Relaxed structures from a DFT study of Re on Si's site in SiGe (F-43m)

They can include metastable forms and reference structures, such as a clean host or a free molecule. Learned potentials proposed many of the starting structures, and made any amorphous part.

A periodic cell (Ge128ReSi127, charge +1, net moment 2 μB), relaxed in HSE06:
256
Lattice="-11.1025 11.1025 11.1025 11.1025 -11.1025 11.1025 11.1025 11.1025 -11.1025" pbc="T T T"
Si 9.713 9.717 -9.714
Ge 8.325 8.33 -8.327
Si 9.71 6.945 -6.934
Si 6.937 9.717 -6.938
Ge 8.325 5.552 -5.55
Ge 5.552 8.326 -5.552
Ge 8.327 11.102 -5.552
Ge 13.884 5.559 -5.543
Ge 11.102 8.33 -5.55
Si 4.161 4.164 -4.162
Si 9.71 4.168 -4.157
Si 15.264 4.162 -4.159
Si 6.937 6.94 -4.162
Si 12.485 6.942 -4.16
Si 9.714 9.717 -4.162
Si 6.942 12.495 -4.166
Ge 2.775 2.774 -2.776
Ge 8.325 2.776 -2.772
Ge 13.878 2.776 -2.771
Ge 5.552 5.55 -2.776
Ge 11.102 5.552 -2.772
Ge 2.781 8.319 -2.783
Ge 8.328 8.326 -2.776
Ge 5.558 11.096 -2.783
Si 4.163 1.389 -1.388
Si 9.713 1.388 -1.385
Si 15.266 1.387 -1.385
Si 1.386 4.161 -1.388
Si 6.937 4.164 -1.385
Si 12.489 4.164 -1.385
Si 18.039 4.161 -1.388
Si 4.162 6.935 -1.387
Si 9.714 6.941 -1.385
Si 15.263 6.937 -1.388
Si 6.942 9.716 -1.387
Si 4.178 12.51 -1.403
Si 1.407 15.282 -1.403
Ge 2.775 0 0
Ge 8.326 0 0.001
Ge 13.878 0 0.001
Ge 19.429 0.001 0.001
Ge -0.001 2.775 0
Ge 5.551 2.774 0.001
Ge 11.102 2.776 0.001
Ge 16.653 2.775 0.001
Ge 2.776 5.546 0
Ge 8.327 5.55 -0.001
Ge 13.877 5.551 0.001
Ge 5.558 8.319 -0.006
Ge 11.103 8.327 0.001
Ge 2.809 11.069 -0.033
Ge 8.331 11.102 0
Ge 5.564 13.879 -0.001
Ge 2.776 16.667 -0.001
Ge -0.001 19.434 0
Si 4.164 -1.386 1.387
Si 9.714 -1.388 1.387
Si 15.265 -1.388 1.389
Si 1.387 1.388 1.388
Si 6.938 1.388 1.388
Si 12.49 1.388 1.388
Si 18.041 1.388 1.388
Si -1.389 4.161 1.387
Si 4.163 4.161 1.389
Si 9.714 4.163 1.389
Si 15.265 4.163 1.387
Si 1.387 6.931 1.388
Si 6.942 6.936 1.393
Si 12.49 6.939 1.388
Si 4.178 9.699 1.408
Si 9.716 9.714 1.389
Re 1.387 12.49 1.388
Si 6.947 12.49 1.388
Si -1.404 15.282 1.408
Si 4.179 15.282 1.368
Si 1.387 18.05 1.388
Ge 2.776 -2.771 2.776
Ge 8.327 -2.775 2.777
Ge 13.877 -2.776 2.775
Ge -0.001 0 2.776
Ge 5.551 0.001 2.775
Ge 11.102 0 2.775
Ge 16.653 0 2.775
Ge -2.776 2.774 2.775
Ge 2.775 2.775 2.776
Ge 8.326 2.775 2.775
Ge 13.878 2.776 2.775
Ge -0.001 5.546 2.776
Ge 5.552 5.548 2.776
Ge 11.102 5.551 2.775
Ge 16.652 5.55 2.777
Ge -2.784 8.319 2.782
Ge 2.776 8.313 2.777
Ge 8.33 8.326 2.776
Ge -0.034 11.069 2.809
Ge 5.564 11.101 2.777
Ge 2.809 13.912 2.81
Ge -0.002 16.667 2.777
Si 4.162 -4.16 4.163
Si 15.263 -4.162 4.164
Si 1.386 -1.386 4.164
Si 6.937 -1.388 4.161
Si 12.489 -1.389 4.161
Si -1.388 1.389 4.164
Si 4.163 1.387 4.164
Si 9.713 1.387 4.161
Si 15.266 1.388 4.161
Si -4.163 4.164 4.161
Si 1.388 4.161 4.164
Si 6.94 4.161 4.164
Si 12.49 4.164 4.161
Si -1.388 6.935 4.163
Si 4.167 6.932 4.168
Si 9.716 6.937 4.164
Si 1.407 9.699 4.179
Si 6.945 9.71 4.168
Si -1.404 12.51 4.179
Si 4.179 12.47 4.18
Si 1.367 15.282 4.179
Ge 11.102 -2.777 5.548
Ge 8.325 0 5.548
Ge 13.878 -0.001 5.547
Ge 11.101 2.776 5.547
Ge 16.654 2.776 5.548
Ge 13.878 5.552 5.548
Ge 8.328 -5.55 5.553
Ge 13.878 -5.552 5.551
Ge 5.552 -2.774 5.553
Ge 2.775 0.001 5.551
Ge 0 2.774 5.551
Ge 5.55 2.776 5.551
Ge -2.777 5.55 5.552
Ge 2.775 5.548 5.553
Ge 8.325 5.552 5.55
Ge -5.553 8.326 5.552
Ge -0.007 8.319 5.559
Ge 5.551 8.326 5.552
Ge 11.101 8.328 5.551
Ge -2.784 11.096 5.559
Ge 2.776 11.101 5.565
Ge 8.33 11.102 5.553
Ge -0.002 13.879 5.565
Ge 5.558 13.885 5.559
Si 6.937 -4.165 6.938
Si 12.485 -4.167 6.936
Si 4.161 -1.388 6.938
Si 9.71 -1.392 6.933
Si 15.264 -1.387 6.935
Si 1.387 1.388 6.939
Si 6.935 1.383 6.936
Si 12.49 1.388 6.931
Si -1.386 4.164 6.938
Si 4.163 4.161 6.941
Si 9.715 4.162 6.935
Si 15.27 4.168 6.933
Si -4.163 6.94 6.938
Si 1.392 6.936 6.942
Si 6.939 6.938 6.94
Si 12.495 6.942 6.936
Si -6.939 9.717 6.938
Si -1.388 9.716 6.943
Si 4.167 9.71 6.946
Si 9.716 9.714 6.941
Si -4.167 12.495 6.942
Si 1.387 12.49 6.948
Si 6.942 12.485 6.943
Ge 8.327 -8.326 8.328
Ge 5.552 -5.55 8.328
Ge 11.102 -5.555 8.326
Ge 2.776 -2.775 8.328
Ge 8.325 -2.777 8.326
Ge 0 0 8.327
Ge 5.547 0 8.326
Ge 11.101 -0.001 8.314
Ge -2.773 2.776 8.326
Ge 2.774 2.775 8.327
Ge 8.319 2.782 8.319
Ge 13.879 2.777 8.314
Ge -5.551 5.552 8.326
Ge -0.002 5.55 8.328
Ge 5.549 5.552 8.326
Ge 11.095 5.559 8.319
Ge -8.327 8.33 8.326
Ge -2.777 8.326 8.328
Ge 2.775 8.326 8.33
Ge 8.325 8.328 8.326
Ge -5.553 11.102 8.328
Ge -0.001 11.102 8.332
Ge 5.552 11.102 8.331
Si 9.714 -9.716 9.715
Si 9.71 -4.17 9.71
Si 1.386 -1.388 9.715
Si 6.932 -1.392 9.71
Si 12.469 -1.404 9.699
Si -1.386 1.388 9.714
Si 4.161 1.387 9.714
Si 9.698 1.368 9.699
Si -4.158 4.168 9.71
Si 1.388 4.163 9.715
Si 6.935 4.162 9.716
Si -6.935 6.946 9.71
Si -1.386 6.941 9.714
Si 4.163 6.937 9.717
Si 9.715 6.943 9.716
Si -9.715 9.717 9.714
Si -4.163 9.717 9.714
Si 1.388 9.714 9.717
Si 6.94 9.714 9.717
Ge 8.325 -5.555 11.103
Ge 5.547 -2.777 11.103
Ge 11.101 -2.789 11.102
Ge 2.774 0 11.102
Ge 8.313 -0.001 11.102
Ge 0 2.776 11.102
Ge 5.546 2.776 11.102
Ge 11.068 2.809 11.069
Ge -2.773 5.552 11.103
Ge 2.774 5.551 11.103
Ge 8.319 5.559 11.096
Ge -5.551 8.33 11.103
Ge 0 8.327 11.104
Ge 5.55 8.328 11.102
Si 6.935 -4.167 12.485
Si 4.161 -1.389 12.49
Si 9.698 -1.404 12.47
Si 1.387 1.388 12.491
Si 6.93 1.388 12.491
Si -1.386 4.164 12.49
Si 4.161 4.164 12.491
Si -4.161 6.942 12.485
Si 1.387 6.939 12.491
Si 6.935 6.942 12.496
Ge 2.774 -2.776 13.878
Ge 0 0 13.879
Ge 5.546 -0.001 13.879
Ge -2.771 2.776 13.879
Ge 2.774 2.776 13.879
Ge 8.313 2.777 13.88
Ge -5.544 5.559 13.885
Ge 0 5.551 13.878
Ge 5.547 5.552 13.878
Si 4.163 -4.162 15.264
Si 1.388 -1.388 15.266
Si 6.935 -1.387 15.265
Si -1.386 1.387 15.267
Si 4.161 1.388 15.267
Si -4.16 4.162 15.265
Si 1.386 4.163 15.266
Si 6.932 4.168 15.271
Si -1.389 6.937 15.264
Ge 2.774 0 16.654
Ge 0 2.775 16.654
Ge 5.547 2.776 16.655
Si 1.387 1.388 18.042
Si -1.389 4.161 18.04
Ge 0 0.001 19.43

A periodic cell (Ge128ReSi127, net moment 1 μB), relaxed in HSE06:
256
Lattice="-11.1025 11.1025 11.1025 11.1025 -11.1025 11.1025 11.1025 11.1025 -11.1025" pbc="T T T"
Si 9.715 9.715 -9.715
Ge 8.329 8.327 -8.327
Si 9.715 6.938 -6.939
Si 15.265 6.938 -6.939
Si 6.941 9.714 -6.939
Ge 13.877 5.551 -5.552
Ge 5.556 8.326 -5.55
Ge 11.102 8.326 -5.551
Ge 8.329 11.102 -5.552
Ge 5.563 13.885 -5.55
Ge 8.329 5.55 -5.55
Si 4.165 4.161 -4.163
Si 9.716 4.162 -4.163
Si 15.264 4.162 -4.164
Si 6.941 6.938 -4.163
Si 12.491 6.939 -4.163
Si 4.177 9.713 -4.155
Si 9.715 9.714 -4.163
Si 6.944 12.491 -4.163
Si 4.164 15.264 -4.166
Ge 2.775 2.775 -2.776
Ge 8.327 2.775 -2.775
Ge 13.878 2.774 -2.776
Ge 16.651 5.55 -2.774
Ge 5.551 5.551 -2.776
Ge 11.102 5.551 -2.776
Ge 2.782 8.33 -2.772
Ge 8.329 8.325 -2.775
Ge 5.563 11.103 -2.769
Ge 2.776 13.88 -2.774
Si 4.162 1.387 -1.388
Si 9.713 1.385 -1.387
Si 15.267 1.387 -1.39
Si 1.389 4.162 -1.387
Si 6.938 4.163 -1.388
Si 12.492 4.164 -1.389
Si 4.165 6.939 -1.386
Si 9.716 6.938 -1.387
Si 1.387 9.714 -1.388
Si 6.946 9.712 -1.383
Si 4.164 12.488 -1.389
Si 1.385 15.266 -1.387
Si 4.162 18.041 -1.389
Ge 2.775 -0.001 0
Ge 19.431 0.001 -0.001
Ge 0 2.775 0
Ge 5.548 2.777 -0.001
Ge 11.101 2.777 -0.002
Ge 16.654 2.775 0.001
Ge 2.775 5.552 0
Ge 8.327 5.55 0
Ge 13.878 5.551 0.001
Ge -0.001 8.327 -0.001
Ge 5.553 8.326 0.001
Ge 11.103 8.326 0.001
Ge 2.776 11.101 -0.001
Ge 8.33 11.103 0.003
Ge -0.001 13.877 0
Ge 5.551 13.878 -0.001
Ge 2.775 16.654 0
Ge 0 19.429 0
Si 4.162 -1.388 1.387
Si 1.388 1.388 1.388
Si 6.934 1.388 1.387
Si 12.508 1.396 1.379
Si 18.043 1.388 1.387
Si -1.387 4.164 1.387
Si 4.162 4.164 1.388
Si 9.713 4.162 1.39
Si 15.267 4.165 1.388
Si 1.387 6.939 1.387
Si 6.94 6.938 1.389
Si 12.489 6.938 1.389
Si -1.389 9.715 1.387
Si 4.163 9.714 1.387
Si 9.716 9.714 1.39
Si 1.388 12.489 1.387
Si 6.938 12.489 1.387
Si -1.387 15.265 1.388
Si 4.162 15.264 1.387
Si 1.387 18.041 1.388
Ge 2.775 -2.776 2.775
Ge 8.322 -2.777 2.775
Ge 0 0 2.775
Ge 5.549 -0.001 2.776
Ge 11.096 0.017 2.758
Ge 16.658 0.001 2.775
Ge -2.774 2.776 2.774
Ge 2.775 2.776 2.776
Ge 8.314 2.782 2.775
Ge 13.884 2.779 2.779
Ge 0 5.552 2.775
Ge 5.547 5.554 2.775
Ge 11.102 5.55 2.776
Ge -2.775 8.327 2.776
Ge 2.774 8.327 2.775
Ge 8.327 8.327 2.777
Ge 13.877 8.326 2.777
Ge 0 11.101 2.775
Ge 5.55 11.101 2.776
Ge -2.772 13.875 2.775
Ge 2.775 13.877 2.775
Ge 8.324 13.877 2.775
Ge 0 16.653 2.776
Ge 5.549 16.653 2.774
Si 1.387 -1.388 4.164
Si 6.936 -1.388 4.164
Re 12.49 -1.388 4.164
Si -1.387 1.388 4.163
Si 4.162 1.388 4.164
Si 9.701 1.396 4.165
Si 15.279 1.396 4.162
Si -4.157 4.168 4.161
Si 1.387 4.164 4.164
Si 6.932 4.168 4.166
Si 12.49 4.162 4.164
Si -1.386 6.941 4.163
Si 4.161 6.941 4.164
Si 9.714 6.938 4.164
Si -4.164 9.714 4.164
Si 1.387 9.714 4.164
Si 6.939 9.714 4.164
Si -1.386 12.488 4.164
Si 4.161 12.488 4.163
Si -4.157 15.26 4.166
Si 1.387 15.265 4.164
Si 6.932 15.26 4.161
Ge 11.096 2.779 5.548
Ge 5.549 -2.776 5.551
Ge 11.096 -2.793 5.569
Ge 2.775 0 5.552
Ge 8.322 0.001 5.552
Ge 13.884 0.017 5.569
Ge 0 2.776 5.551
Ge 5.549 2.776 5.553
Ge -2.772 5.554 5.552
Ge 2.775 5.552 5.552
Ge 8.324 5.552 5.552
Ge 13.878 5.55 5.551
Ge -5.552 8.327 5.55
Ge 0 8.327 5.552
Ge 5.55 8.327 5.551
Ge 11.103 8.326 5.551
Ge -2.775 11.101 5.551
Ge 2.774 11.101 5.552
Ge 8.327 11.102 5.551
Ge -5.549 13.877 5.552
Ge 0 13.877 5.552
Ge 5.547 13.875 5.552
Si 9.713 -6.938 6.937
Si 6.934 -4.165 6.94
Si 12.508 -4.172 6.948
Si 4.162 -1.388 6.94
Si 9.701 -1.387 6.947
Si 1.387 1.388 6.939
Si 6.937 1.388 6.94
Si 12.472 1.396 6.948
Si -1.387 4.164 6.939
Si 4.162 4.164 6.94
Si 9.712 4.165 6.939
Si -4.165 6.938 6.938
Si 1.388 6.939 6.94
Si 6.937 6.94 6.94
Si 12.49 6.938 6.938
Si -1.389 9.714 6.94
Si 4.163 9.715 6.94
Si 9.716 9.715 6.937
Si -4.163 12.489 6.94
Si 1.387 12.489 6.94
Si 6.94 12.49 6.938
Ge 8.327 -8.326 8.327
Ge 11.101 -5.554 8.329
Ge 2.775 -2.776 8.327
Ge 8.314 -2.777 8.334
Ge 0 -0.001 8.327
Ge 5.549 0.001 8.328
Ge 11.096 -0.004 8.33
Ge -2.774 2.777 8.328
Ge 2.775 2.775 8.327
Ge 8.326 2.775 8.326
Ge -5.552 5.55 8.327
Ge -0.001 5.552 8.327
Ge 5.551 5.551 8.328
Ge 11.102 5.551 8.326
Ge -8.328 8.326 8.326
Ge -2.778 8.326 8.326
Ge 2.776 8.327 8.328
Ge 8.33 8.326 8.324
Ge -5.555 11.103 8.324
Ge -0.001 11.101 8.328
Ge 5.553 11.103 8.326
Si 9.716 -9.714 9.714
Si 6.938 -6.94 9.715
Si 4.162 -4.164 9.715
Si 9.713 -4.162 9.714
Si 1.387 -1.388 9.716
Si 6.932 -1.386 9.72
Si -1.387 1.387 9.715
Si 4.162 1.388 9.716
Si 9.712 1.387 9.717
Si -4.163 4.163 9.715
Si 1.385 4.162 9.714
Si 6.939 4.163 9.715
Si -1.39 6.939 9.713
Si 4.164 6.941 9.716
Si 9.716 6.939 9.714
Si -9.715 9.714 9.714
Si -4.171 9.712 9.71
Si 1.387 9.714 9.715
Si 6.946 9.717 9.71
Ge 8.327 -5.551 11.102
Ge 5.547 -2.776 11.106
Ge 2.775 0 11.103
Ge 8.324 0 11.104
Ge -0.001 2.775 11.103
Ge 5.551 2.776 11.103
Ge 2.776 5.549 11.101
Ge 8.329 5.55 11.101
Ge -2.776 5.551 11.103
Ge -5.554 8.325 11.102
Ge -0.007 8.33 11.099
Ge 5.563 8.326 11.096
Ge -2.788 11.103 11.096
Ge 2.781 11.099 11.099
Si 6.94 -4.163 12.49
Si 4.161 -1.388 12.493
Si 1.388 1.388 12.491
Si 6.938 1.388 12.492
Si -1.39 4.161 12.49
Si 4.164 4.164 12.493
Si -4.166 6.938 12.49
Si 1.369 6.93 12.482
Si 6.944 6.938 12.49
Si -1.402 9.713 12.482
Si 4.177 9.716 12.482
Ge 5.553 -5.55 13.878
Ge 0 0.001 13.879
Ge 5.55 0 13.879
Ge 2.776 2.776 13.879
Ge -0.007 5.548 13.882
Ge 5.563 5.544 13.877
Ge 2.782 8.309 13.861
Si 4.163 -4.164 15.265
Si 1.387 -1.388 15.266
Si -1.389 1.388 15.265
Si 4.163 1.388 15.267
Si 1.387 4.164 15.266
Si -1.402 6.931 15.265
Si 4.176 6.931 15.267
Ge 2.774 0.001 16.653
Ge -0.001 2.776 16.653
Ge -2.788 5.544 16.655
Ge 2.782 5.548 16.65
Si 4.161 -1.389 18.04
Si 1.387 1.388 18.041
Ge 0 0 19.429

A periodic cell (Ge128ReSi127, charge -1), relaxed in HSE06:
256
Lattice="-11.1025 11.1025 11.1025 11.1025 -11.1025 11.1025 11.1025 11.1025 -11.1025" pbc="T T T"
Si 9.712 9.714 -9.714
Ge 11.101 11.101 -8.325
Si 9.712 6.939 -6.939
Si 9.712 12.49 -6.938
Ge 13.879 5.552 -5.552
Ge 11.1 8.328 -5.552
Ge 8.322 11.101 -5.552
Ge 5.558 13.885 -5.555
Ge 8.326 5.551 -5.55
Si 9.714 4.164 -4.164
Si 15.265 4.163 -4.163
Si 6.936 6.942 -4.166
Si 12.49 6.942 -4.166
Si 4.168 9.72 -4.158
Si 9.712 9.715 -4.164
Si 6.937 12.491 -4.163
Si 4.164 15.264 -4.162
Ge 2.776 2.776 -2.775
Ge 8.327 2.775 -2.775
Ge 13.879 2.776 -2.775
Ge 5.549 5.552 -2.777
Ge 11.103 5.555 -2.78
Ge 8.326 8.325 -2.775
Ge 5.558 11.098 -2.768
Ge 11.101 11.101 -2.776
Ge 2.771 13.886 -2.768
Ge 2.774 19.428 -2.776
Si 4.162 1.388 -1.388
Si 9.714 1.388 -1.386
Si 15.263 1.385 -1.385
Si 1.387 4.157 -1.382
Si 6.937 4.165 -1.389
Si 12.489 4.169 -1.394
Si 18.04 4.162 -1.386
Si 4.16 6.942 -1.39
Si 9.714 6.939 -1.388
Si 6.945 9.715 -1.382
Si 4.164 12.491 -1.39
Si 1.388 15.272 -1.381
Ge 2.776 -0.001 0.001
Ge 13.879 0.001 0.005
Ge 19.428 0.001 0
Ge 0 2.771 0.004
Ge 5.552 2.775 0
Ge 11.106 2.783 -0.007
Ge 16.652 2.774 0.002
Ge 2.776 5.551 -0.001
Ge 8.327 5.55 0
Ge 13.879 5.55 0
Ge 5.551 8.325 -0.001
Ge 11.103 8.326 0.001
Ge 2.774 11.101 -0.004
Ge 8.331 11.102 0.004
Ge -0.002 13.878 -0.001
Ge 5.551 13.878 0
Ge 2.775 16.658 0.004
Ge -0.001 19.43 0.001
Si 4.166 -1.388 1.388
Si 9.709 -1.382 1.382
Si 1.388 1.385 1.391
Si 6.941 1.388 1.387
Si 12.484 1.393 1.383
Si 18.039 1.385 1.391
Si -1.388 4.163 1.389
Si 4.162 4.164 1.388
Si 9.714 4.161 1.387
Si 15.263 4.161 1.391
Si 1.387 6.939 1.386
Si 6.938 6.939 1.388
Si 12.49 6.936 1.388
Si 4.163 9.715 1.386
Si 9.717 9.714 1.391
Si 1.388 12.49 1.386
Si 6.939 12.49 1.389
Si -1.388 15.265 1.388
Si 4.163 15.266 1.389
Si 1.387 18.044 1.391
Ge 2.777 -2.775 2.777
Ge 13.874 -2.772 2.78
Ge 19.425 -2.775 2.777
Ge 5.555 -0.001 2.777
Ge 11.106 -0.004 2.78
Ge 16.648 0.001 2.774
Ge 2.776 2.775 2.777
Ge 8.319 2.783 2.78
Ge 13.879 2.77 2.775
Ge 11.103 5.547 2.777
Ge 0.001 5.552 2.775
Ge 5.547 5.555 2.776
Ge -2.775 8.327 2.775
Ge 2.774 8.328 2.774
Ge 8.327 8.326 2.777
Ge 13.876 8.325 2.777
Ge 0.001 11.101 2.774
Ge 5.55 11.101 2.775
Ge -2.772 13.874 2.776
Ge 2.774 13.877 2.775
Ge -0.001 16.654 2.777
Si 4.166 -4.163 4.164
Si 9.709 -4.169 4.169
Si 1.387 -1.388 4.164
Si 6.946 -1.388 4.164
Re 12.49 -1.388 4.164
Si 18.034 -1.388 4.164
Si 4.166 1.387 4.163
Si 9.709 1.393 4.158
Si 15.271 1.393 4.169
Si -4.158 4.169 4.164
Si 1.387 4.163 4.164
Si 6.933 4.169 4.163
Si 12.49 4.156 4.164
Si -1.385 6.942 4.163
Si 4.16 6.942 4.164
Si 9.715 6.936 4.163
Si 15.265 6.936 4.164
Si -4.164 9.714 4.164
Si 1.387 9.714 4.164
Si 6.939 9.714 4.164
Si -1.385 12.487 4.164
Si 4.16 12.487 4.163
Si -4.158 15.26 4.163
Si 1.387 15.266 4.164
Si 6.933 15.26 4.164
Ge 11.106 -2.772 5.547
Ge 13.874 -0.004 5.548
Ge 13.879 -5.546 5.553
Ge 5.555 -2.775 5.55
Ge 16.648 -2.777 5.553
Ge 2.777 -0.002 5.55
Ge 8.332 0.001 5.553
Ge -0.001 2.775 5.551
Ge 5.552 2.776 5.553
Ge 11.101 2.77 5.553
Ge 13.877 5.547 5.55
Ge -2.772 5.555 5.551
Ge 2.774 5.552 5.552
Ge 8.326 5.55 5.553
Ge -5.553 8.326 5.551
Ge 0.001 8.328 5.553
Ge 5.55 8.327 5.552
Ge 11.103 8.325 5.55
Ge -2.775 11.101 5.552
Ge 2.774 11.101 5.553
Ge 8.327 11.103 5.55
Ge -5.551 13.879 5.553
Ge 0 13.877 5.552
Ge 5.547 13.874 5.551
Si 9.714 -6.937 6.94
Si 15.263 -6.937 6.936
Si 6.941 -4.164 6.94
Si 12.484 -4.169 6.945
Si 4.166 -1.389 6.939
Si 9.709 -1.394 6.945
Si 1.387 1.385 6.936
Si 6.941 1.385 6.936
Si 12.496 1.393 6.945
Si -1.388 4.164 6.939
Si 4.163 4.163 6.939
Si 9.717 4.161 6.937
Si -4.163 6.939 6.939
Si 1.388 6.939 6.942
Si 6.939 6.939 6.939
Si 12.49 6.936 6.939
Si -1.388 9.715 6.942
Si 4.163 9.714 6.942
Si 9.717 9.715 6.936
Si -4.164 12.49 6.939
Si 1.387 12.49 6.942
Si 6.938 12.489 6.939
Ge 8.327 -8.327 8.327
Ge 5.552 -5.551 8.327
Ge 11.106 -5.559 8.334
Ge 2.776 -2.775 8.326
Ge 8.319 -2.772 8.334
Ge 13.879 -2.777 8.322
Ge 5.552 0.001 8.328
Ge 11.101 0.001 8.322
Ge -2.777 2.775 8.327
Ge 2.775 2.771 8.323
Ge 8.328 2.774 8.326
Ge -5.552 5.55 8.327
Ge -0.002 5.551 8.328
Ge 5.55 5.551 8.328
Ge 11.101 5.55 8.328
Ge -2.776 8.325 8.328
Ge 2.774 8.328 8.331
Ge 8.331 8.327 8.323
Ge -5.556 11.102 8.323
Ge 0.001 11.101 8.331
Ge 5.551 11.103 8.328
Si 9.714 -9.716 9.715
Si 4.162 -4.164 9.715
Si 9.714 -4.165 9.713
Si 1.387 -1.388 9.715
Si 6.933 -1.389 9.721
Si 12.49 -1.388 9.708
Si -1.388 1.388 9.715
Si 4.163 1.387 9.715
Si 9.717 1.385 9.712
Si -4.162 4.165 9.716
Si 1.388 4.157 9.709
Si 6.94 4.162 9.713
Si -6.939 6.939 9.715
Si -1.385 6.942 9.717
Si 4.164 6.938 9.717
Si 9.715 6.939 9.715
Si -9.715 9.714 9.715
Si -4.17 9.715 9.709
Si 1.387 9.714 9.722
Si 6.945 9.714 9.709
Ge 8.327 -5.551 11.102
Ge 5.547 -2.775 11.107
Ge 11.103 -2.775 11.098
Ge 2.774 0.001 11.103
Ge 8.326 0.001 11.102
Ge -0.002 2.776 11.102
Ge 5.551 2.776 11.103
Ge 2.771 5.544 11.095
Ge -2.775 5.552 11.104
Ge 8.326 5.551 11.103
Ge -5.551 8.325 11.102
Ge -0.002 8.325 11.108
Ge 5.558 8.331 11.095
Ge -2.784 11.098 11.095
Si 6.938 -4.164 12.491
Si 4.16 -1.388 12.494
Si 9.715 -1.389 12.488
Si 1.388 1.39 12.491
Si 6.939 1.387 12.49
Si -1.385 4.166 12.493
Si 4.164 4.165 12.49
Si -4.161 6.942 12.493
Si 1.393 6.934 12.485
Si 6.937 6.938 12.49
Si 4.168 9.709 12.485
Ge 8.326 -8.327 13.877
Ge 5.551 -5.552 13.877
Ge 0.001 0.001 13.88
Ge 5.55 0.001 13.879
Ge -2.776 2.776 13.877
Ge 2.774 2.78 13.879
Ge 5.558 5.544 13.882
Ge -5.551 5.551 13.877
Ge -0.002 5.556 13.877
Ge -2.771 8.325 13.877
Si 1.387 -1.388 15.266
Si -1.388 1.39 15.267
Si 4.163 1.39 15.266
Si 1.387 4.17 15.266
Si 4.169 6.933 15.26
Ge -2.783 5.544 16.65
Ge 2.774 0.001 16.653
Ge 0.001 2.78 16.653
Si 4.16 -1.388 18.039
Si 1.387 1.39 18.041
Ge 0 0.001 19.429
